First-principles data

TiO [P-62m], (10-10) surface, ending in half a plane of TiO over Ti | r2SCAN meta-GGA | mean in-plane tensile surface stress 1.7 N/m